DFT results

cyclo-CH(CH₂CH₃)CH₂CH₂CH₂CH₂CH₂ adsorbed on Mo(111) by rev-vdW-DF2 => smallest bond length between H of the adsorbate and Mo of the surface 2.16 Å, C-C bond length of the adsorbed species 1.53 Å